## CoZn₄ (I4/mmm, #139)
DFT (r2SCAN) results
electrons per atom (filled shells, Co 3d): 8.0
band centre from the Fermi level (filled shells, Co 3d): -2.24 eV
electrons per atom (filled shells, Zn 3d): 10
band centre from the Fermi level (filled shells, Zn 3d): -7.97 eV

## Zr21S8 (I4/m)
DFT (r2SCAN) results
electrons per atom (filled shells, Zr 4d): 3.1
band centre from the Fermi level (filled shells, Zr 4d): -1.79 eV
electrons per atom (filled shells, S 3p): 4.5
band centre from the Fermi level (filled shells, S 3p): -5.84 eV